## WSTe in Pmma, two-dimensional crystal, 3 layers
DFT-r2SCAN results
ionisation energy: 4.96 eV

## Au in Im-3m, substitutional Y atom, 1 in 32
PET-MAD-S 1.6 (machine-learned potential) results
energy of substitution: -2.90 eV